Simulation summary

| Compound | Case | Method | Remark | ²⁹Si isotropic hyperfine coupling constant [MHz] | Anisotropic ²⁹Si hyperfine constant b (A∥ = a + 2b) [MHz] |
|---|---|---|---|---|---|
| elemental silicon | silicon interstitial (Siᵢ), charge -1, spin 1/2, about C2v symmetry, nucleus: Si with 4 Si at 2.35 to 2.36 Å, 6.72 Å from the atom with the most spin, mean of 4 alike | HSE | probably depends on the cell's size; sensitive to the k-mesh; rough, as it's sensitive to the k-mesh; the isotropic part lacks core polarization | -6.49 | -0.28 |